Simulation summary

We ran r2SCAN and HSE06 on Ca2Ru2O7 [Ima2] and found that its highest polar LO phonon frequency is 820 1/cm.
When Ba<sub>2</sub>YCr<sub>3</sub>O<sub>7</sub> [Pmmm] is calculated with r2SCAN+U and HSE06, the highest polar LO phonon frequency is 687 1/cm.
When MoBr<sub>3</sub> (molybdenum(III) bromide) [P6<sub>3</sub>/mcm] is calculated with r2SCAN+U+rVV10 and HSE06, the highest polar LO phonon frequency is 263 1/cm.
We ran DFT (r2SCAN) on Ca<sub>3</sub>ZnO<sub>4</sub> [Pmn2<sub>1</sub>] and found that its highest polar LO phonon frequency is 611 1/cm.
When Ca<sub>3</sub>TaN<sub>3</sub> [Cmcm] is calculated with DFT (r2SCAN), the highest polar LO phonon frequency is 799 1/cm.
We ran r2SCAN and HSE06 on Sr<sub>4</sub>GaRuO<sub>8</sub> [Cmmm] and found that its highest polar LO phonon frequency is 750 1/cm.
When LiClO<sub>4</sub>·H<sub>2</sub>O [C2/c] is calculated with DFT (r2SCAN), the highest polar LO phonon frequency is 3706 1/cm.
We ran DFT (r2SCAN) on Sr<sub>6</sub>Nb<sub>2</sub>O<sub>11</sub> [P1] and found that its highest polar LO phonon frequency is 784 1/cm.
We ran PBEsol+U on Cs2Pd3USe6 [Fmmm] and found that its highest polar LO phonon frequency is 257 1/cm.
We ran DFT (r2SCAN) on orthorhombic ZnSiN2 [Pna21] and found that its highest polar LO phonon frequency is 1022 1/cm.
When K3Co(CN)6 [P21/c] is calculated with DFT (r2SCAN), the highest polar LO phonon frequency is 2178 1/cm.
We ran DFT (r2SCAN) on Ba2PtH6 [Cmce] and found that its highest polar LO phonon frequency is 1729 1/cm.
We ran r2SCAN and r2SCAN+rVV10 on Li<sub>2</sub>SnSe<sub>3</sub> [Cc] and found that its highest polar LO phonon frequency is 398 1/cm.
When HgV<sub>2</sub>(P<sub>2</sub>O<sub>7</sub>)<sub>2</sub> [P-1] is calculated with r2SCAN+U and HSE06, the highest polar LO phonon frequency is 1311 1/cm.
When CsAlF<sub>4</sub> (caesium tetrafluoroaluminate) [P-62m] is calculated with DFT (r2SCAN), the highest polar LO phonon frequency is 730 1/cm.
When Er₂CuB₄O₁₀ [#14] is calculated with r2SCAN and HSE06, the highest polar LO phonon frequency is 1301 1/cm.
When SrCuF<sub>6</sub> [P-1] is calculated with r2SCAN and HSE06, the highest polar LO phonon frequency is 656 1/cm.
We ran r2SCAN and r2SCAN+rVV10 on KZnAs [P-6m2] and found that its highest polar LO phonon frequency is 274 1/cm.
We ran DFT (r2SCAN) on LiAlGe [F-43m] and found that its highest polar LO phonon frequency is 354 1/cm.
We ran r2SCAN+U+rVV10 and HSE06 on double perovskite Cs2NaFeCl6 [Fm-3m] and found that its highest polar LO phonon frequency is 309 1/cm.
We ran r2SCAN+rVV10 and HSE06 on CsMnAs [P4/nmm] and found that its highest polar LO phonon frequency is 229 1/cm.
When MgV2O4 [Cm] is calculated with r2SCAN+U and HSE06, the highest polar LO phonon frequency is 760 1/cm.
When tetragonal bismuth cobaltate [P4mm] is calculated with r2SCAN+U and HSE06, the highest polar LO phonon frequency is 772 1/cm.
We ran r2SCAN and HSE06 on Sr2Cu(PO4)2 [C2/m] and found that its highest polar LO phonon frequency is 1170 1/cm.